First-principles data

Q: What does TASK give for P on Si's site with added H near the interface of pseudomorphic Si0.5Ge0.5 on Si(001) (3.4 Å into the Si from interface 1) (remark: one site in one model; one charge is only metastable; the passivant doesn't stay bonded at the defect; the same calculation in HSE06 missed its lab check)?
A: The defect transition level (+2/+1) above EV of Si0.5Ge0.5 is -0.27 eV.

Task: estimate the r2SCAN result for a Ga atom (bonded to 4 O; 2.71 Å from the defect) at interstitial H (charge -1; as H on metal; nearest metals Ga at 1.7 Å, Ga at 1.8 Å, Ga at 2.7 Å, Ga at 3.2 Å and Ga at 3.2 Å) in amorphous ternary oxide containing indium and gallium in a mole ratio of 1 to 5 (remark: such values missed their lab check; a learned potential made the glass; usually not the lowest form at this charge; the sign means little, as η is near 1).
Answer: ⁷¹Ga quadrupole coupling constant (C_Q) 11.9 MHz and quadrupolar asymmetry parameter ηQ 0.93

Task: estimate the HSE06 on r2SCAN geometries result for an In atom (bonded to 6 O; 2.77 Å from the defect) at interstitial H (charge -1; as H on metal; nearest metals In at 1.8 Å, In at 2.1 Å, In at 2.8 Å, Ga at 3.1 Å and In at 3.2 Å) in amorphous In-Ga-Zn-O (In:Ga:Zn = 2:1:1) (remark: such values missed their lab check, which had only other elements; a learned potential made the glass; usually not the lowest form at this charge).
Answer: C_Q (e²qQ/h) of ¹¹⁵In 285 MHz

Q: What does PBEsol ΔSCF on r2SCAN+rVV10 geometries give for a surface Hf atom (bonded to 6 O, and to O of the adsorbate; 1.6 Å below the adsorbate-free surface's top heavy atom) beside reacted CoCp(CO)2 (turned into C7H7CoNO2 (with NH2 from the slab, on Hf)) on aminated m-HfO2(001) surface with bridging NH2 and bridging OH coverages of 3.8 and 3.8 nm⁻², respectively (coverage 0.95 per nm²) (remark: its lab check passed, but had no case like this; the surface is metastable, as it has a lower form; its calibration, in a metal, may not carry over; other products may be lower; less sure, as electrons probably drifted into a level that the hole pulls down; less sure for a transition metal in a compound)?
A: The Hf 4f7/2 BE (vs. E_vac of the adsorbate-free surface, one-point calibration to experiment) is 20.45 eV.

Task: estimate the optB88-vdW//rev-vdW-DF2 result for the reaction Al(CH3CH(CH2)CH3)2(hfac)* → Al(CH3CH(CH2)CH3)(hfac)* + CH3CH(CH2)CH3* on Al/Cu-terminated η2-CuAl(001) (axes b < c < a) (hfac: hexafluoroacetylacetonate) (remark: the same calculation in rev-vdW-DF2 missed its lab check; an earlier saddle may be higher).
Answer: forward barrier Ea,fwd, referenced to the adsorbed reactant 0.12 eV and transition-state energy referenced to the vapor-phase reactant -3.26 eV

Task: estimate the r2SCAN result for a Zn atom (bonded to 5 O; to 4 O without the defect; 3.70 Å from the defect) at an O vacancy holding one H (charge -1; as H on metal; the missing O was bonded to 1 Ga and 2 Zn; nearest metals Zn at 1.6 Å, Ga at 1.7 Å, Zn at 2.1 Å, Zn at 3.2 Å and Ga at 3.3 Å) in amorphous In-Ga-Zn oxide (In:Ga:Zn = 1:1:2) (remark: such values missed their lab check; a learned potential made the glass; it may ionize in a larger cell; metals trap two of the electrons, and in HSE06 such forms are almost never as stable as charge +1).
Answer: zinc-67 quadrupolar coupling C_Q 9.2 MHz and quadrupolar asymmetry parameter ηQ 0.32

Task: estimate the r2SCAN molecular dynamics result for one impact of a neutral 15 eV Ar atom on single-layer WSe2 (incident along the normal, aimed at a point 0.1 Å from the highest W atom, on a line that passes 1.84 Å from Se at the top and 1.87 Å from Se at the top, slab at 0 K, depths below the host's highest atom, negative above it) (remark: one trajectory, not a mean).
Answer: distance between the projectile and the closest atom at time 65 fs 2.77 angstrom, distance between the projectile and the closest atom at time 79.5 fs 3.26 angstrom, distance between the projectile and the closest atom at time 92.7 fs 3.65 angstrom and distance between the projectile and the closest atom at time 105.7 fs 4.02 angstrom

Task: estimate the PBEsol result for the band of the Ga-O stretch of O bonded to Ga and Si (mixed with the Si-O stretch of O bonded to Ga and Si; 2 modes per cell) at the reacting site after the step O-H* + O-SiH2(NHtBu)* → (O)2SiH2* + tBuNH2 (earlier: SiH2(NHtBu)2 binds at O-H and loses NHtBu as tBuNH2) on amorphous InGaZnO4 with 6.9 OH/nm² (1.2 nm² cell) (remark: not checked against measurements; one small patch, and a learned potential made the glass; the product may have lower forms).
Answer: infrared intensity I⊥ (per cell, field perpendicular to the surface plane) 15 km/mol

Q: What does HSE06 give for substitutional nitrogen on the oxygen site paired with substitutional sulfur on the oxygen site in monoclinic gallia (charge 0, spin 1/2, on the O site with 3 Ga at a mean 1.91 Å and the O site with 3 Ga at a mean 1.87 Å, about C1 symmetry, nucleus: Ga with 4 O at 1.83 to 1.86 Å, 3.29 Å from the atom with the most spin) (remark: this charge is never the stable one; the sign means little, as η is near 1)?
A: The CQ(⁶⁹Ga) is -14.5 MHz and the electric field gradient asymmetry parameter is 0.96.

Task: estimate the RPBE-D3//r2SCAN+rVV10 result for WCl5 on a fluorinated rutile SnO2(110) slab with 4.7 terminal and 4.7 bridging F per square nanometre (coverage 0.78 per nm², intact) (remark: not checked against measurements; a self-trapped state could be lower; the gap nearly closes, so it's sensitive to the cell and method; depends on the slab's thickness).
Answer: E_slab+ads − E_slab − E_ads,free -1.57 eV

Q: What does DD-PBE0 on HSE06 geometries give for substitutional molybdenum on the indium site paired with substitutional silicon on the indium site in c-indium sesquioxide (charge +2, spin 1, on the In site with 6 O at a mean 2.19 Å and the In site with 6 O at a mean 2.19 Å, about C1 symmetry, nucleus: In with 6 O at 2.16 to 2.33 Å, 3.41 Å from the atom with the most spin) (remark: the isotropic part lacks core polarization)?
A: The isotropic part of the ¹¹⁵In hyperfine interaction is 82.8 MHz and the axial component of the ¹¹⁵In hyperfine tensor, (A∥ − a_iso)/2 is 1.34 MHz.

Task: estimate the r2SCAN result for interstitial N diffusion along the Σ3 (112)[1-10] symmetric tilt boundary of CsCl-type RhAl (remark: not checked against measurements).
Answer: barrier height for diffusive migration along [1-10] 1.54 eV, barrier height for diffusive migration along [11-1] 1.91 eV, minimum migration barrier over directions, relative to the bulk value 1.30 eV and migration barrier in the easiest direction minus the bulk's, plus the segregation energy -0.77 eV

Task: estimate the HSE06 result for substitutional yttrium on the zirconium site in monoclinic zirconium oxide (charge 0, spin 1/2, about C1 symmetry, nucleus: O with 3 Zr at 2.05 to 2.16 Å, 2.7 Å from the atom with the most spin) (remark: a lower, rearranged state exists).
Answer: isotropic hyperfine interaction with the oxygen-17 nucleus -2.61 MHz, ¹⁷O anisotropic HFCC A_aniso (A∥ = A_iso + 2A_aniso) -4.44 MHz, quadrupolar coupling constant χ of oxygen-17 -0.49 MHz, electric field gradient asymmetry parameter 0.87, Voronoi atomic spin population ρ 0.023 electrons and site-projected net spin of s character (PAW sphere) 0.001 electrons

Q: What does r2SCAN molecular dynamics give for one impact of a neutral 75 eV Ar atom on Si(100)-(2×1) surface with all dimers doubly occupied by Cl (one per dimer atom) (incident along the normal, aimed at a point 0.1 Å from the highest atom, which is Cl, on a line that passes 0.10 Å from Cl 1.9 Å above the top and 0.67 Å from Si at the top, slab at 0 K, depths below the host's highest atom, negative above it) (remark: one trajectory, not a mean)?
A: The total kinetic energy of the slab atoms after 0.7 fs is 0.00 eV, the total kinetic energy of the slab atoms after 4.1 fs is 0.00 eV, the total kinetic energy of the slab atoms after 7.5 fs is 0.00 eV, the total kinetic energy of the slab atoms after 11 fs is 0.23 eV, the total kinetic energy of the slab atoms after 15 fs is 8.99 eV and the total kinetic energy of the slab atoms after 16 fs is 18.87 eV.

Q: What does PBEsol give for a lone Al adatom on 3% biaxially compressed Pt(111) (remark: not checked against measurements; probably depends on the cell's size)?
A: The activation energy for adatom hopping along the easiest direction is 0.199 eV.

Task: estimate the PBEsol on r2SCAN+rVV10 geometries result for a free-standing (001) film of 6 cation layers cut from monoclinic (P21/c) HfO2 (2×1 cell, bare, doped with 1 Ce for Hf per 53 Å² cell, dopants in the middle layers) (remark: not checked against measurements).
Answer: solution energy per Ce from fluorite-type (C1) CeO2, precipitating monoclinic HfO2 0.839 eV per Ce and absolute change on doping in the vacuum-level difference between the two faces 0.01 eV

Q: What does r2SCAN+rVV10 give for the β-Si3N4(0001) surface with NH2 and NH densities of 6.0 and 6.0 per nm², after 0.7 HF per nm² were adsorbed (1.50 nm² cell)?
A: The number of broken back bonds per cell is 0.

Q: What does ωB97M-V/SMD//B3LYP-D4 give for the formation of Si(OH)(GeH3)2(ONH2) and GeH4 from NH2OH and Si(OH)(GeH3)3 in aqueous solution (undissociated molecules at 1 mol/L in pure water, no explicit solvent) (remark: checked against only a few measurements)?
A: The G(products) − G(reactants) at 25 °C is -77.9 kJ mol⁻¹ and the electronic energy of reaction is -72.9 kJ mol⁻¹.

Q: What does RPBE give for Nb at the coincidence interface of Cu(111) with Ti-terminated TiN(111) (one solute atom per 0.66 nm², matched at 4:3 surface cells, rotated by 30°, TiN strained by -2.4% and -2.4%) (remark: not checked against measurements; an idealized interface, with no sites tried inside the TiN)?
A: The minimum segregation energy over all sites, relative to a substitutional site in bulk Cu (negative if bound) is -0.62 eV.

Task: estimate the r2SCAN result for substitutional germanium on the silicon site paired with an oxygen vacancy in α-quartz silicon dioxide (net spin 1 μB at charge -1 and 0 μB at charge -2) (remark: the same atoms are lower as another defect).
Answer: generalised configuration coordinate offset ΔQ between the -1 and -2 charge states 3.96 amu^½ Å and largest shift in atomic position between the relaxed -1 and -2 charge states 0.39 angstrom

Q: What does r2SCAN+rVV10 give for substitutional iron on the bismuth site in α-bismuth(III) telluride?
A: The unpaired-spin count for q = 0 is 5, the unpaired-spin count for q = -1 is 4, the on-site magnetic moment of Fe in the 0 charge state, integrated over the PAW sphere is 3.63 μB and the on-site magnetic moment of Fe in the -1 charge state, integrated over the PAW sphere is 3.40 μB.

Task: estimate the DD-PBE0 on HSE06 geometries result for substitutional fluorine on the oxygen site paired with substitutional fluorine on the oxygen site in α-quartz germanium oxide (space group P3121) (charge -1, spin 1/2, about C1 symmetry, nucleus: O with 2 Ge at 1.72 to 1.81 Å, 3.96 Å from the atom with the most spin) (remark: this charge is never the stable one).
Answer: isotropic hyperfine interaction with the oxygen-17 nucleus -99.6 MHz, ¹⁷O anisotropic HFCC A_aniso (A∥ = A_iso + 2A_aniso) -8.64 MHz, quadrupolar coupling constant χ of oxygen-17 -7.66 MHz and Voronoi atomic spin population ρ 0.060 electrons

Q: What does harmonic transition-state theory on RPBE//rev-vdW-DF2 give for the reaction SiH2Cl2* → SiHCl2* + H* on Ru/Si-terminated CsCl-type RuSi(110) precovered with 6.2 CO per nm² (0.97 nm² cell) (remark: the reactant is unbound in this method, so this means little)?
A: The log10(kf/s⁻¹) at 200 °C is 6.0, the log10(kf/s⁻¹) at 300 °C is 7.2 and the log10(kf/s⁻¹) at 400 °C is 8.1.

Task: estimate the LDA result for polar orthorhombic (Pca21) Hf0.5Zr0.5O2 with Pr on 6.25% of the cation sites and compensating vacancies on 1.56% of the O sites (stress-free, one quasi-random Hf15Zr15Pr2O63 cell, uniform polarization reversal with oxygen crossing the cation planes, through Pbcm) (remark: not checked against measurements).
Answer: activation barrier for ferroelectric switching 135.8 meV per formula unit, energy offset of the reversed-polarization state from the starting state, without dopant migration 4.3 meV per formula unit and ferroelectric polarization Ps along c, half of the total reversal 2P_s 65.4 μC/cm2